At the Tersoff (force field) level, SiO2 [P6222] (-0.8% biaxial strain in the (11-20) plane) shows an E_strained − E_unstrained of 0.864 meV atom⁻¹ and a mean in-plane normal stress in the tension-positive convention of -1.212 GPa.